- PtIn2 [Fm-3m], Al substituting for In, 1 in 16: DFT-r2SCAN lattice constant a 6.383 Å, average nearest-neighbor distance at the 4-coordinate dopant site 2.656 Å, lattice volume change on a per-atom basis -1.302 %
- (001) HLi4P surface [I41/a, tetragonal], slab thickness = 6.0 Å: MS2 (remark: doubtful: it includes the strain energy of another functional's geometry) surface energy per unit area 0.73 J/m²
- O4TaW [Cmmm, orthorhombic]: PET-OMAD-S (machine-learned potential) volume per atom 11.3 A^3/atom
- MgB2TiO6 [R-3], Cu substituting for Mg, 25% Cu: DFT-PBEsol lattice constant a 4.653 Å, c 14.48 Å, average nearest-neighbor distance at the 6-coordinate dopant site 2.107 Å, lattice volume change on a per-atom basis -0.425 %
- (010) NbO4Ti surface [Cmmm, orthorhombic], slab thickness = 6.7 Å: DFT-PBEsol (remark: doubtful: it includes the strain energy of another functional's geometry) surface energy per unit area 0.72 J/m²
- GaIn3Se3Te [P3m1, trigonal], neutral Ga self-interstitial, 32-atom cell, chemical potentials of the pure elements: PBE+D3(BJ) (remark: doubtful) formation energy 0.99 eV
- AgCuSn, (001) slab, thickness ~13 Å, In replacing the outermost Sn atoms: DFT-PBE mean density of states in a window of roughly ±0.2 eV centred on E_F 0.439 states/eV per atom
- aluminum antimonide (AlSb) [I-4m2, tetragonal], (100) slab, slab thickness = 5.5 Å: PW91 mean density of states in a window of roughly ±0.2 eV centred on E_F 0.313 states/eV per atom
- Ge2TeSe [Pmc21], sheet, 3 layers: rev-vdW-DF2 mean NN distance 2.631 Å, thickness between the outermost atoms 14.42 Å, average interlayer distance d 5.827 Å
- Al3BN4, two-dimensional structure: HSEsol E_vac − E_VBM 6.21 eV
- GeMgO4Zn [C2/m, monoclinic]: DFT-r2SCAN ΔE_f -2.10 eV atom⁻¹
- Hf4S2Se8Ti [P3m1, trigonal], neutral Se monovacancy (site 3 of 8), 45-atom cell, chemical potentials of the pure elements: PET-OMAD-S (machine-learned potential) (remark: doubtful: it includes the strain energy of another functional's geometry) formation energy 3.10 eV
- (11-20) AlAsIn2Sb2 surface [P3m1, trigonal], slab thickness = 8.9 Å: DFT-PBEsol calculated E_g^dir 0.933 eV
- InGaSe2 [P63mc]: LDA (VWN) calculated E_g^dir 0.193 eV
- Al10InN12Y [P-1, triclinic]: DFT-PBE average electron effective mass 0.51 m_e
- BaThTe4 [C2/m]: DFT-r2SCAN mean density of states in a window of roughly ±0.4 eV centred on E_F 0.119 states/eV per atom
- CaGeN2 [I-42d]: vdW-DF-C09 volume per atom 13.1 A^3/atom
- Fe2Ni3 [Immm, orthorhombic]: DFT (LDA) mean density of states in a window of roughly ±0.2 eV centred on E_F 0.889 states/eV per atom, spin polarisation in the vicinity of the Fermi level -62.02 %, maximum local spin moment 2.611 μB
- InGa2P3 [Imm2], (010) surface, 17.7 Å film: DFT-r2SCAN calculated electronic band gap 1.12 eV
- In3PSb2 [I-4m2, tetragonal]: DFT-r2SCAN Θ_D (elastic) 221.1 K
- Ga3InSb4 [P-43m, cubic]: PET-OMat-S+D3(BJ) (machine-learned potential) incompressibility 47 GPa
- Ni2Pd2PtRuSi3 [Amm2, orthorhombic]: DFT-PBE (remark: doubtful: it includes the strain energy of another functional's geometry) ΔE_f -0.58 eV atom⁻¹
- AlAu3LaSi [P2/m, monoclinic]: PET-OMAD-S (machine-learned potential) volume per atom 19.0 A^3/atom
- FeMnNiPt [R3m, rhombohedral]: MACE-MPA-0 (machine-learned potential) (remark: not the ground state) modulus of rigidity (Hill average) 61.07 GPa, polycrystalline Young's modulus (Hill) 158.8 GPa, second-order elastic constant C11 242.0 GPa, second-order elastic constant C12 85.39 GPa, second-order elastic constant C13 65.43 GPa, second-order elastic constant C33 276.6 GPa
- (100) AgCuNiSn surface [Pmn21, orthorhombic], slab thickness = 6.5 Å: DFT-PBEsol mean density of states in a window of roughly ±0.2 eV centred on E_F 0.547 states/eV per atom
- (11-20) hcp ruthenium surface, slab thickness = 9.5 Å: DFT-PBE vacuum work function 4.47 eV; vs measured: Ru (P63/mmc): work function 4.8 eV (polycrystal, preferred literature value)
- BiI2SbSe2 [Pmc21, orthorhombic]: DFT (LDA) average electron effective mass 0.25 m_e
- nickel oxide (NiO) [R-3m, rhombohedral], neutral Ni monovacancy, in the nickel-rich limit, using a cell of 28 atoms: DFT-PBE (remark: doubtful) formation energy 0.26 eV
- Al3As2GaP2 [Pm, monoclinic]: DFT-PBEsol calculated width of the largest electronic gap close to E_F 1.206 eV, calculated highest occupied to lowest unoccupied eigenvalue gap 1.206 eV
- MoSeTe3W [Pmm2, orthorhombic]: rev-vdW-DF2 average distance from W to its 6 nearest neighbors 2.678 Å
- GeN2OSi [Cc, monoclinic], neutral antisite Si on the Ge sublattice, 30-atom simulation cell: DFT (LDA) mean radial displacement of the defect's first coordination shell (positive outward) -0.095 Å, largest displacement magnitude among host-lattice atoms 0.178 Å
- (110) Ge2SiSn surface [I-42d, tetragonal], H-terminated 6.3 Å slab: DFT (LDA) E_vac − E_VBM 4.52 eV